Calculated properties

Pr-Zn-Al compound Pr$_{2}$Zn$_{7}$Al (space group #115)
functional: DFT-PBEsol
remark: 4f levels left out
theoretical bandgap: 0.00 eV

NdP3O9 (space group C2221)
functional: DFT-HSE06
remark: 4f levels left out
theoretical bandgap: 7.50 eV

mercury cadmium sulfide (HgCd$_{2}$S$_{3}$) (space group #9)
functional: r²SCAN+rVV10
theoretical bandgap: 0.89 eV

wurtzite-derived CdGeN$_{2}$
functional: DFT-HSE06
theoretical bandgap: 2.27 eV